| Compound | Symmetry | Case | Functional | Remark | ΔE$_{sub}$ [eV] |
|---|---|---|---|---|---|
| 6R-TaSe2 | R3m | Y substituting for Ta (site 1 of 2), 1 in 8 | MACE-MPA-0 (machine-learned potential) | doubtful: it includes the strain energy of another functional's geometry | -1.25 |
| monoclinic Al$_{9}$Ag$_{2}$Ca$_{3}$ | C2/m, #12 | Ge replacing Al (GeAl) (8-fold site), 1 out of 18 | LDA | doubtful: it includes the strain energy of another functional's geometry | 0.19 |
| monoclinic Zr$_{2}$Y$_{2}$O$_{7}$ | C2/m, #12 | F replacing O (FO) (4-fold site), 1 out of 21 | HSE | - | 1.81 |
| Ca2RhAgN | P4/mmm | Zr substituting for Ca, 1 in 12 | r²SCAN | - | 0.02 |